Calculated properties

r2SCAN+D3(BJ) run on trigonal ordered HfSe1.75Te0.25 (No. 156), iodine atom occupying a selenium lattice site (site 4 of 7), 1/21 substitution finished: electronic density of states near the Fermi level (within about 0.4 eV) = 0.232 states/eV per atom